At the rev-vdW-DF2 level, Sn substituting for one Si atom in the outermost layer of the Mo/Si-terminated tetragonal MoSi2(110) surface (Sn does not stay on-site when relaxed) shows a vertical offset of Sn above the highest atoms of the clean substrate of 1.21 Å, an off-site displacement of Sn of 1.21 Å, a shortest Sn–Si distance of 2.87 Å, a shortest Sn–Mo distance of 2.99 Å, a Bader charge of the tin atom of 0.12 e and a max. host atom displacement of 0.08 Å.
According to rev-vdW-DF2, substitutional Sn replacing one Ti atom at a depth of 4.2 Å beneath the TiN(100) surface has a vertical offset of Sn above the highest atoms of the clean substrate of -4.26 Å, an off-site displacement of Sn of 0.01 Å, a shortest Sn–N distance of 2.13 Å, a Bader charge of the tin atom of 2.01 e and a max. host atom displacement of 0.12 Å.